Computed values

Mo1 Nb1 Si8 W2 (Cmmm) by PET-OMat-S (machine-learned potential) => Voigt–Reuss–Hill shear modulus 153.1 GPa, isotropic Young's modulus in the Voigt–Reuss–Hill (VRH) scheme 365.9 GPa, Hill-averaged Poisson ratio 0.195, longitudinal wave velocity of the polycrystalline aggregate 7.217 km/s, isotropic aggregate VS 4.442 km/s, Debye temperature derived from elastic moduli 606.4 K
K1 Rb1 Se4 Sr1 Zn2 (Cm) by SevenNet-l3i5+D3(BJ) (machine-learned potential) => Voigt–Reuss–Hill shear modulus 13.07 GPa, isotropic Young's modulus in the Voigt–Reuss–Hill (VRH) scheme 33.38 GPa, Hill-averaged Poisson ratio 0.277, longitudinal wave velocity of the polycrystalline aggregate 3.135 km/s, isotropic aggregate VS 1.742 km/s, Debye temperature derived from elastic moduli 189.7 K
Ga5N2As2Sb (R3m) by PET-OMAD-S (machine-learned potential) => Voigt–Reuss–Hill shear modulus 29.62 GPa, isotropic Young's modulus in the Voigt–Reuss–Hill (VRH) scheme 78.77 GPa, second-order elastic constant C11 109.0 GPa, second-order elastic constant C12 60.50 GPa, second-order elastic constant C13 49.50 GPa, second-order elastic constant C33 163.7 GPa
Al3 In1 P3 Sb1 (P3m1) by DFT (LDA) => Voigt–Reuss–Hill shear modulus 38.28 GPa, isotropic Young's modulus in the Voigt–Reuss–Hill (VRH) scheme 97.82 GPa, second-order elastic constant C11 128.9 GPa, second-order elastic constant C12 49.35 GPa, second-order elastic constant C13 37.66 GPa
F6 Ni1 W1 (R-3) by DFT (LDA) => Voigt–Reuss–Hill shear modulus 30.29 GPa, isotropic Young's modulus in the Voigt–Reuss–Hill (VRH) scheme 81.04 GPa, second-order elastic constant C11 114.9 GPa, second-order elastic constant C12 54.36 GPa, second-order elastic constant C13 71.94 GPa, second-order elastic constant C33 129.0 GPa
LiAlTe2 (P-3m1) by PET-MAD-S 1.6 (machine-learned potential) => Voigt–Reuss–Hill shear modulus 16.63 GPa, isotropic Young's modulus in the Voigt–Reuss–Hill (VRH) scheme 43.53 GPa, second-order elastic constant C11 79.45 GPa, second-order elastic constant C12 35.54 GPa, second-order elastic constant C13 18.07 GPa, second-order elastic constant C33 52.85 GPa
As4 Ga3 In2 Sb1 (R3m) by DFT-PBEsol => Voigt–Reuss–Hill shear modulus 28.25 GPa, isotropic Young's modulus in the Voigt–Reuss–Hill (VRH) scheme 72.79 GPa, second-order elastic constant C11 96.00 GPa, second-order elastic constant C12 39.26 GPa, second-order elastic constant C13 32.93 GPa, second-order elastic constant C33 114.7 GPa
Bi2 I2 S1 Te1 (P3m1) by PET-MAD-S 1.6+D3(BJ) (machine-learned potential) => Voigt–Reuss–Hill shear modulus 11.01 GPa, isotropic Young's modulus in the Voigt–Reuss–Hill (VRH) scheme 27.95 GPa, second-order elastic constant C11 48.70 GPa, second-order elastic constant C12 19.06 GPa, second-order elastic constant C13 10.37 GPa, second-order elastic constant C33 22.32 GPa
Al1 As1 Cd1 Se1 (R3m) by DFT (r2SCAN) => Voigt–Reuss–Hill shear modulus 28.40 GPa, isotropic Young's modulus in the Voigt–Reuss–Hill (VRH) scheme 74.11 GPa, second-order elastic constant C11 103.9 GPa, second-order elastic constant C12 40.84 GPa, second-order elastic constant C13 38.76 GPa
Be3 Se2 Te4 Zn3 (P1) by MACE-MPA-0 (machine-learned potential) => Voigt–Reuss–Hill shear modulus 29.42 GPa, isotropic Young's modulus in the Voigt–Reuss–Hill (VRH) scheme 75.60 GPa, max. Γ phonon freq. (computed cell) 480.9 cm⁻¹, enthalpy of mixing ΔH_mix from the R3m end members BeZnTe2 and BeZnSe2 17.86 meV atom⁻¹, Hill-averaged Poisson ratio 0.285, longitudinal wave velocity of the polycrystalline aggregate 4.378 km/s
K1 O2 Rh1 (P-3m1) by MACE-MPA-0 (machine-learned potential) => Voigt–Reuss–Hill shear modulus 40.77 GPa, isotropic Young's modulus in the Voigt–Reuss–Hill (VRH) scheme 107.7 GPa, second-order elastic constant C11 186.3 GPa, second-order elastic constant C12 80.03 GPa, second-order elastic constant C13 41.42 GPa, second-order elastic constant C33 201.4 GPa
Cd1 Hg4 Se1 Te4 (R3m) by Stillinger-Weber (force field) => Voigt–Reuss–Hill shear modulus 16.14 GPa, isotropic Young's modulus in the Voigt–Reuss–Hill (VRH) scheme 43.14 GPa, second-order elastic constant C11 67.89 GPa, second-order elastic constant C12 33.54 GPa, second-order elastic constant C13 30.84 GPa, second-order elastic constant C33 69.66 GPa